Calculated properties

Within PBEsol, tetragonal V3MoC4 (space group No. 123) is found to have an average volume per atom of 9.1 A^3/atom.